[PET-MAD-S 1.6 (machine-learned potential)] orthorhombic MgRuAl (space group Amm2, no. 38): ΔHf = -0.3 eV per atom
[DFT (PBEsol)] orthorhombic Ba4MgZn3Ge4 (space group Imm2, no. 44): ΔHf = -0.5 eV per atom
[RPA@PBEsol] orthorhombic VB4 (space group Immm, no. 71) (remark: doubtful: it includes the strain energy of another functional's geometry): ΔHf = -0.3 eV per atom
[WC] PbHfN2O8 (space group P-3) (remark: doubtful: it includes the strain energy of another functional's geometry): ΔHf = -1.0 eV per atom
[MACE-MPA-0 (machine-learned potential)] orthorhombic La2CoSn (space group Pnma, no. 62): ΔHf = -0.5 eV per atom
[r2SCAN meta-GGA] tetragonal V3Rh2Pt (space group P4/mmm, no. 123): ΔHf = -0.5 eV per atom
[DFT (PBEsol)] ScBiRu2O6 (space group C2/m): ΔHf = -1.3 eV per atom
[DFT (PBEsol)] tetragonal AuCu2Ag (space group P4/mmm, no. 123): ΔHf = 0.0 eV per atom